* NbCu3 (Pm-3m): rVV10 (remark: without LO-TO splitting) highest-frequency Γ mode without LO–TO splitting 189 cm^-1